Simulation summary

| formula | system | method | remark | result |
|---|---|---|---|---|
| otherwise clean Si(001)-(2×1) surface | band of the Si-H stretch of SiH bonded to three Si (one mode per cell) at the reacting site after the step SiH2* → SiH* + H* (bridging neighbouring atoms of two dimers in one row (Si and Ge)), A_cell = 2.4 nm² | GGA-PBEsol | not checked against measurements; the product may have lower forms; rough, from few k-points | infrared intensity (per cell, summed over both in-plane directions) 8.6 km/mol |
| amorphous SiO2 with 4.1 OH per nm² | band of the Si-O stretch of OH bonded to Si (mixed with the motion of the slab's own bonds; the lower in wavenumber of 2 such; one mode per cell) at the reacting site before the step O-H* + SiCl4 → O-SiCl3* + HCl, 1.5 nm² cell | r2SCAN+rVV10 | not checked against measurements; one small patch, and a learned potential made the glass; less sure, as it couples to atoms that were held | infrared intensity (per cell, field normal to the surface) 10 km/mol |